Calculated properties

Task: estimate the G₀W₀@r2SCAN result for Tl2ZrI6 (R-3).
Answer: quasi-particle gap from single-shot GW 3.14 eV

Task: estimate the the study of a defect (r2SCAN+rVV10, against HSE06's band edges) result for Li$_{i}$ in monoclinic Sn$_{2}$Te$_{5}$ (C2/m).
Answer: energy of formation of the defect with the Fermi energy at the gap centre, in the growth limit that favours it 0.53 eV and formation energy of the interstitial with the Fermi level at midgap, referenced to the pure element -1.24 eV

Q: What does DFT-r2SCAN give for orthorhombic Ba$_{3}$GeO$_{4}$ (Pmn2$_{1}$)?
A: The total magnetic moment per atom is 0.00 μB/atom.

Task: estimate the r2SCAN+rVV10 result for the (101) tetragonal ordered ZnSe$_{0.2}$S$_{0.8}$ surface (I$\bar{4}$m2).
Answer: specific surface energy 0.76 J/m^2

Q: What does DFT-r2SCAN give for neutral V$_{Mn}$ in tau-manganese aluminum?
A: The change in net magnetic moment per vacancy is 3.35 Bohr magnetons.

Task: estimate the vdW-DF-cx result for trigonal SbTe$_{2}$ (P$\bar{3}$m1).
Answer: total magnetic moment per atom 0.00 μB/atom

Task: estimate the DFT-r2SCAN result for Lu31YO32(O2)16 (Cm).
Answer: total magnetic moment per atom 0.00 μB/atom

Q: What does DFT-r2SCAN give for tetragonal CaCo$_{2}$Si$_{3}$ (I4/mmm) (remark: the magnetic order is undecided)?
A: The maximum magnetic moment on an individual atom is 0.17 Bohr magnetons, the net magnetization is 0.02 T, the abs((N_↑ − N_↓)/(N_↑ + N_↓)) at E$_{F}$ is 2 % and the ferromagnetic stabilization energy relative to the lowest competing magnetic order is 1 meV per magnetic atom.